Simulation summary

Sc3SBr4Cl3 (P3m1) / r2SCAN+rVV10 / n-type DOS effective mass 6.0 m_0 / effective density of states at the conduction band edge at 300 K 3.7e+20 cm^-3 / energy of the next conduction band above the lowest one 0.00 eV / effective hole mass 3.3 m_0 / valence band DOS mass 5.5 m_0 / effective density of states for holes at T = 300 K 3.2e+20 cm^-3
Ti2O(AsO4)2·H2O (C2) / r²SCAN / n-type DOS effective mass 11 m_0 / effective density of states at the conduction band edge at 300 K 9.6e+20 cm^-3 / energy of the next conduction band above the lowest one 0.01 eV / effective hole mass 4.2 m_0 / valence band DOS mass 8.8 m_0 / effective density of states for holes at T = 300 K 6.6e+20 cm^-3
SrPdCl<sub>6</sub> (R-3m, no. 166) / r2SCAN+rVV10 / n-type DOS effective mass 2.8 m_0 / effective density of states at the conduction band edge at 300 K 1.2e+20 cm^-3 / energy of the next conduction band above the lowest one 0.00 eV / effective hole mass 1.7 m_0 / valence band DOS mass 1.8 m_0 / effective density of states for holes at T = 300 K 6e+19 cm^-3
SrGd<sub>2</sub>O<sub>4</sub> (Pnma, no. 62) / r²SCAN / n-type DOS effective mass 1.1 m_0 / effective density of states at the conduction band edge at 300 K 2.8e+19 cm^-3 / energy separation to the next conduction band of the same spin 0.26 eV / effective hole mass 5.5 m_0 / valence band DOS mass 6.7 m_0 / effective density of states for holes at T = 300 K 4.3e+20 cm^-3
Ca2MgH6 (P-3m1) / r²SCAN / n-type DOS effective mass 1.7 m_0 / effective density of states at the conduction band edge at 300 K 5.5e+19 cm^-3 / energy of the next conduction band above the lowest one 0.82 eV / effective hole mass 0.43 m_0 / valence band DOS mass 0.89 m_0 / effective density of states for holes at T = 300 K 2.1e+19 cm^-3
CdZnO2 (Cm) / r²SCAN / n-type DOS effective mass 0.12 m_0 / effective density of states at the conduction band edge at 300 K 1.1e+18 cm^-3 / energy of the next conduction band above the lowest one 4.79 eV / effective hole mass 1.5 m_0 / valence band DOS mass 3.9 m_0 / effective density of states for holes at T = 300 K 2e+20 cm^-3
K<sub>2</sub>Zn<sub>2</sub>Mo<sub>3</sub>O<sub>12</sub> (P2<sub>1</sub>/c, no. 14) / r²SCAN / n-type DOS effective mass 8.2 m_0 / effective density of states at the conduction band edge at 300 K 5.9e+20 cm^-3 / energy of the next conduction band above the lowest one 0.00 eV / effective hole mass 45 m_0 / valence band DOS mass 19 m_0 / effective density of states for holes at T = 300 K 2.2e+21 cm^-3
Na<sub>2</sub>CuScF<sub>7</sub> (Pnma, no. 62) / r²SCAN / n-type DOS effective mass 15 m_0 / effective density of states at the conduction band edge at 300 K 1.4e+21 cm^-3 / energy separation to the next conduction band of the same spin 0.00 eV / effective hole mass 23 m_0 / valence band DOS mass 14 m_0 / effective density of states for holes at T = 300 K 1.3e+21 cm^-3
HgAuF<sub>5</sub> (P-1, no. 2) / r2SCAN+rVV10 / n-type DOS effective mass 0.49 m_0 / effective density of states at the conduction band edge at 300 K 8.5e+18 cm^-3 / energy of the next conduction band above the lowest one 0.59 eV / effective hole mass 1.5 m_0 / valence band DOS mass 1.7 m_0 / effective density of states for holes at T = 300 K 5.6e+19 cm^-3
monoclinic LiV<sub>2</sub>(PO<sub>4</sub>)<sub>3</sub> / r2SCAN+U / n-type DOS effective mass 6.4 m_0 / effective density of states at the conduction band edge at 300 K 4.1e+20 cm^-3 / energy separation to the next conduction band of the same spin 0.00 eV / absolute energy difference between the majority- and minority-spin conduction band edges 0.85 eV / effective hole mass 33 m_0 / valence band DOS mass 11 m_0
C<sub>10</sub>H<sub>18</sub>CaCl<sub>2</sub>F<sub>2</sub>N<sub>2</sub>O<sub>4</sub> (P2<sub>1</sub>, no. 4) / r2SCAN+rVV10 / n-type DOS effective mass 7.4 m_0 / effective density of states at the conduction band edge at 300 K 5.1e+20 cm^-3 / energy of the next conduction band above the lowest one 0.00 eV / effective hole mass 6.2 m_0 / valence band DOS mass 6.2 m_0 / effective density of states for holes at T = 300 K 3.8e+20 cm^-3
CeAl<sub>2</sub>PuO<sub>6</sub> (C2, no. 5) / r2SCAN+U / n-type DOS effective mass 6.1 m_0 / effective density of states at the conduction band edge at 300 K 3.8e+20 cm^-3 / energy separation to the next conduction band of the same spin 0.02 eV / absolute energy difference between the majority- and minority-spin conduction band edges 1.28 eV / effective hole mass 4.0 m_0 / valence band DOS mass 2.8 m_0
Ba<sub>2</sub>OIF (Cmme, no. 67) / r2SCAN+rVV10 / n-type DOS effective mass 0.70 m_0 / effective density of states at the conduction band edge at 300 K 1.5e+19 cm^-3 / energy of the next conduction band above the lowest one 0.23 eV / effective hole mass 3.7 m_0 / valence band DOS mass 5.3 m_0 / effective density of states for holes at T = 300 K 3.1e+20 cm^-3
KEuPO<sub>4</sub> (Pnma, no. 62) / r²SCAN / n-type DOS effective mass 0.31 m_0 / effective density of states at the conduction band edge at 300 K 4.3e+18 cm^-3 / energy separation to the next conduction band of the same spin 0.89 eV / absolute energy difference between the majority- and minority-spin conduction band edges 0.35 eV / valence band DOS mass 45 m_0 / effective density of states for holes at T = 300 K 7.7e+21 cm^-3
Gd7LuO12 (I212121) / r²SCAN / n-type DOS effective mass 0.38 m_0 / effective density of states at the conduction band edge at 300 K 6e+18 cm^-3 / energy separation to the next conduction band of the same spin 0.45 eV / absolute energy difference between the majority- and minority-spin conduction band edges 0.20 eV / effective hole mass 9.0 m_0 / valence band DOS mass 7.0 m_0
Li<sub>2</sub>AgThCl<sub>8</sub> (P-1, no. 2) / r2SCAN+rVV10 / n-type DOS effective mass 11 m_0 / effective density of states at the conduction band edge at 300 K 9.2e+20 cm^-3 / energy separation to the next conduction band of the same spin 3.49 eV / effective hole mass 5.0 m_0 / valence band DOS mass 8.3 m_0 / effective density of states for holes at T = 300 K 6e+20 cm^-3
Fe2GeO4 (I41/a) / r2SCAN+U / n-type DOS effective mass 0.37 m_0 / effective density of states at the conduction band edge at 300 K 5.7e+18 cm^-3 / energy separation to the next conduction band of the same spin 0.89 eV / effective hole mass 45 m_0 / valence band DOS mass 20 m_0 / effective density of states for holes at T = 300 K 2.2e+21 cm^-3
Cs2Au2SeS (Amm2) / r2SCAN+rVV10 / n-type DOS effective mass 0.79 m_0 / effective density of states at the conduction band edge at 300 K 1.7e+19 cm^-3 / energy of the next conduction band above the lowest one 0.16 eV / effective hole mass 1.0 m_0 / valence band DOS mass 1.2 m_0 / effective density of states for holes at T = 300 K 3.3e+19 cm^-3
Rb2Au2ZrTe4 (C222) / r2SCAN+rVV10 / n-type DOS effective mass 0.69 m_0 / effective density of states at the conduction band edge at 300 K 1.4e+19 cm^-3 / energy of the next conduction band above the lowest one 0.52 eV / effective hole mass 0.80 m_0 / valence band DOS mass 0.99 m_0 / effective density of states for holes at T = 300 K 2.5e+19 cm^-3
Tl2CeAs2O6 (C2/m) / r2SCAN+rVV10 / n-type DOS effective mass 45 m_0 / effective density of states at the conduction band edge at 300 K 7.5e+21 cm^-3 / energy of the next conduction band above the lowest one 0.14 eV / effective hole mass 0.94 m_0 / in-plane hole mass 1.5 m_0 / valence band DOS mass 1.2 m_0
FrRb2Br3 (P-3m1) / r2SCAN+rVV10 / n-type DOS effective mass 0.37 m_0 / effective density of states at the conduction band edge at 300 K 5.7e+18 cm^-3 / energy of the next conduction band above the lowest one 1.34 eV / effective hole mass 4.0 m_0 / valence band DOS mass 6.6 m_0 / effective density of states for holes at T = 300 K 4.3e+20 cm^-3
CsTiP2S8 (Cc) / r2SCAN+rVV10 / n-type DOS effective mass 14 m_0 / effective density of states at the conduction band edge at 300 K 1.3e+21 cm^-3 / energy of the next conduction band above the lowest one 0.00 eV / effective hole mass 4.2 m_0 / valence band DOS mass 4.1 m_0 / effective density of states for holes at T = 300 K 2.1e+20 cm^-3
AgCdBr3 (P21/m) / r2SCAN+rVV10 / n-type DOS effective mass 0.26 m_0 / effective density of states at the conduction band edge at 300 K 3.2e+18 cm^-3 / energy of the next conduction band above the lowest one 1.22 eV / effective hole mass 4.2 m_0 / valence band DOS mass 5.9 m_0 / effective density of states for holes at T = 300 K 3.6e+20 cm^-3
SrCu<sub>2</sub>GeSe<sub>4</sub> (Pmn2<sub>1</sub>, no. 31) / r2SCAN+rVV10 / n-type DOS effective mass 0.17 m_0 / effective density of states at the conduction band edge at 300 K 1.7e+18 cm^-3 / energy of the next conduction band above the lowest one 0.74 eV / effective hole mass 0.87 m_0 / valence band DOS mass 1.7 m_0 / effective density of states for holes at T = 300 K 5.6e+19 cm^-3